Calculated properties

CaGe3 [I4/mmm] by r2SCAN+rVV10 (remark: doubtful) => mean density of states in a window of roughly ±0.4 eV centred on E_F 0.379 states/eV per atom